DFT results

[HSE06] HfRe3S4Te4 [R3m], neutral antisite Te on the Re sublattice, periodic cell with 24 atoms: density of states within about 0.4 eV of the Fermi level = 0.313 states/eV per atom
[PBEsol] Mn5Co6Si [Immm]: density of states within about 0.4 eV of the Fermi level = 0.652 states/eV per atom, spin polarisation near the Fermi level = 74.98 %, largest spin moment on one atom = 2.781 μB
[WC] GaAl3N2As2 [Pm], substitutional Sn on the Al site (site 1 of 3), 1 out of 12: density of states within about 0.4 eV of the Fermi level = 0.104 states/eV per atom
[HSE06] WSnS4, freestanding sheet (remark: doubtful): density of states within about 0.4 eV of the Fermi level = 0.262 states/eV per atom
[r2SCAN+SOC] Hf2BTe [R-3m], neutral B vacancy, periodic cell with 28 atoms: density of states within about 0.4 eV of the Fermi level = 0.384 states/eV per atom
[HISS] Ti2Ru4PtAl3 [Cm]: density of states within about 0.4 eV of the Fermi level = 0.253 states/eV per atom
[r2SCAN] Ba2PtSi [R3m], neutral Pt vacancy, periodic cell with 28 atoms: density of states within about 0.4 eV of the Fermi level = 0.740 states/eV per atom
[HISS] Ti2PdNiSi4 [Pm]: density of states within about 0.4 eV of the Fermi level = 0.280 states/eV per atom
[PBEsol] Hf4Zr2MnZn5 [Cm]: density of states within about 0.4 eV of the Fermi level = 0.518 states/eV per atom, energy of mixing from Zr6MnZn5 and Hf6MnZn5 in the Immm structure = 1.472 meV/atom
[PBEsol] AgNi2VS4 [P-42m], substitutional Cd on the vanadium site, 1 out of 4: density of states within about 0.4 eV of the Fermi level = 0.798 states/eV per atom, net spin moment of the cell = 0.000 μB, largest spin moment on one atom = 0.000 μB
[HSE03+SOC] Ti4Si2CdSb5 [Amm2], pair in the middle configuration: density of states within about 0.4 eV of the Fermi level = 0.465 states/eV per atom
[r2SCAN+rVV10] Ba3RuCu2O9 [P-3m1], neutral Cu vacancy, periodic cell with 30 atoms (remark: doubtful): density of states within about 0.4 eV of the Fermi level = 0.409 states/eV per atom, largest spin moment on one atom = 1.094 μB